Simulation summary

| Compound | Symmetry | System | Method | Remark | Result |
|---|---|---|---|---|---|
| rutile TiO2 | P42/mnm | Ir on Ti's site, charge +2, spin 3/2, about D2h symmetry, nucleus: O with 3 Ti at 1.95 to 1.97 Å, 3.54 Å from the atom with the most spin, mean of 4 alike | PBEsol on HSE06 geometries | - | ¹⁷O isotropic hyperfine coupling constant -0.87 MHz; anisotropic ¹⁷O hyperfine coupling constant b (A∥ = a + 2b) 0.44 MHz; ¹⁷O quadrupole coupling constant 1.12 MHz; site spin magnetisation (Voronoi-cell integration) 0.015 electrons |
| ordered Hf$_{0.5}$Zr$_{0.5}$O$_2$ | Pc | (F$_\text{O}$ + Al$_\text{Hf}$) complex, polar orthorhombic phase, Hf and Zr in alternate (001) planes, charge +1, spin 1/2, on the O site with 2 Hf and 1 Zr at a mean 2.11 Å, about C1 symmetry, nucleus: O with 1 Al at 1.88 Å and 2 Zr at 2.05 to 2.22 Å, 2.65 Å from the atom with the most spin | DD-PBE0 on HSE06 geometries | a lower, rearranged state exists | ¹⁷O isotropic hyperfine coupling constant -7.25 MHz; anisotropic ¹⁷O hyperfine coupling constant b (A∥ = a + 2b) -6.90 MHz; site spin magnetisation (Voronoi-cell integration) 0.039 electrons |